Calculations on K3NaCu2H6 in P-3m1 with r²SCAN shifted to the HSE06 gap yield a n_∞ of 1.76, an electronic dielectric constant of 3.08, a RI at 589 nm of 1.84, a Δn(λ → ∞) of 0.012, a Δn(589 nm) of 0.006 and a direct optical absorption onset E_onset at 1 μm⁻¹ of 3.01 eV.